Calculated properties

Mg5P2Te2 (P4_2/nmc) by r2SCAN+rVV10 -> mass density 3.03 g/cm3, ΔE vs. competing phases 50 meV per atom, cohesive energy of the solid 3.21 eV per atom
Hf2AgBO6 (P2_1/c) by DFT (r2SCAN) -> mass density 8.12 g/cm3, ΔE vs. competing phases 30 meV per atom, cohesive energy of the solid 6.81 eV per atom
Fe3Ir4Si (R-3m) by DFT (r2SCAN) -> mass density 15.06 g/cm3, cohesive energy of the solid 6.08 eV per atom, Fermi-level density of states 0.67 per eV per atom
AuMnTiP (Pmm2) by r2SCAN+rVV10 -> mass density 8.61 g/cm3, ΔE vs. competing phases 66 meV per atom, cohesive energy of the solid 4.72 eV per atom, Fermi-level density of states 0.53 per eV per atom
Ir2CaO5 (P4/mmm) by DFT (r2SCAN) -> mass density 8.64 g/cm3, ΔE vs. competing phases 313 meV per atom, cohesive energy of the solid 5.05 eV per atom, Fermi-level density of states 0.27 per eV per atom
NiW2Sr (I4/mmm) by DFT (r2SCAN) -> mass density 10.95 g/cm3, ΔE vs. competing phases 320 meV per atom, cohesive energy of the solid 5.30 eV per atom, Fermi-level density of states 0.76 per eV per atom
Ru2BiO6 (P-31m) by DFT (r2SCAN) -> mass density 7.31 g/cm3, ΔE vs. competing phases 28 meV per atom, cohesive energy of the solid 4.71 eV per atom
V2Sc2Ba3P2O5 (I4/mmm) by DFT (r2SCAN) -> mass density 5.06 g/cm3, ΔE vs. competing phases 7 meV per atom, cohesive energy of the solid 5.76 eV per atom
ScZn3AgSe5 (P3m1) by r2SCAN+rVV10 -> mass density 5.58 g/cm3, ΔE vs. competing phases 24 meV per atom, cohesive energy of the solid 3.58 eV per atom
MnMo6Ti (R-3m) by DFT (r2SCAN) -> mass density 9.24 g/cm3, ΔE vs. competing phases 73 meV per atom, cohesive energy of the solid 5.23 eV per atom, Fermi-level density of states 0.71 per eV per atom
Mn2AgTlCs4Cl12 (Cmmm) by hybrid DFT (HSE06) -> mass density 3.79 g/cm3, ΔE vs. competing phases 62 meV per atom
Hf25Te52 (P-3) by rev-vdW-DF2 -> mass density 7.96 g/cm3, ΔE vs. competing phases 20 meV per atom, Fermi-level density of states 0.31 per eV per atom
Cu2Co3Y (P6/mmm) by DFT (r2SCAN) -> mass density 7.72 g/cm3, ΔE vs. competing phases 43 meV per atom, cohesive energy of the solid 4.44 eV per atom, Fermi-level density of states 0.44 per eV per atom
Mg3Co4Ge3 (P4/nmm) by DFT (r2SCAN) -> mass density 5.91 g/cm3, ΔE vs. competing phases 10 meV per atom, cohesive energy of the solid 3.75 eV per atom, Fermi-level density of states 0.44 per eV per atom
KCN (C2/m) by DFT (r2SCAN) -> mass density 1.67 g/cm3, ΔE vs. competing phases 175 meV per atom, cohesive energy of the solid 4.74 eV per atom; vs lab value: KCN (cubic, Fm-3m): density 1.56 g/cm³ (298 K)
ordered Zr0.5Ti0.5WMoO7 (P-1), NSP calculation by r2SCAN+rVV10 -> mass density 6.63 g/cm3, cohesive energy of the solid 6.60 eV per atom, Fermi-level density of states 0.065 per eV per atom
CrGa2O5 (P2/m) by r2SCAN+U -> mass density 5.32 g/cm3, ΔE vs. competing phases 26 meV per atom, Fermi-level density of states 0.06 per eV per atom
Ba2MoSnAs4 (P-1) by DFT (r2SCAN) -> mass density 5.67 g/cm3, ΔE vs. competing phases 210 meV per atom, cohesive energy of the solid 3.68 eV per atom, Fermi-level density of states 0.25 per eV per atom
V3AlLi2S8 (C2/m) by DFT (r2SCAN) -> mass density 3.05 g/cm3, cohesive energy of the solid 4.37 eV per atom, Fermi-level density of states 0.223 per eV per atom
HfOSe (P2_13) by r2SCAN+rVV10 -> mass density 9.38 g/cm3, ΔE vs. competing phases 46 meV per atom, cohesive energy of the solid 6.74 eV per atom
TiZr2N4 (Pnma) by DFT (r2SCAN) -> mass density 6.22 g/cm3, ΔE vs. competing phases 39 meV per atom, cohesive energy of the solid 6.77 eV per atom
ZrMnSe3 (P2_1/m) by r2SCAN+rVV10 -> mass density 5.49 g/cm3, ΔE vs. competing phases 9 meV per atom, cohesive energy of the solid 4.81 eV per atom
PbO2 (Fm-3m) by DFT (r2SCAN) -> mass density 10.56 g/cm3, ΔE vs. competing phases 120 meV per atom, cohesive energy of the solid 3.68 eV per atom, Fermi-level density of states 0.13 per eV per atom; vs lab value: PbO2 (phase not stated): density 9375 kg/m³ (tetragonal); PbO2 (tetragonal, P42/mnm): cohesive energy 3.3235 eV per atom (0 K)
Bi4As2Te3 (P-3m1) by r2SCAN+D4 -> mass density 7.95 g/cm3, ΔE vs. competing phases 49 meV per atom, Fermi-level density of states 0.06 per eV per atom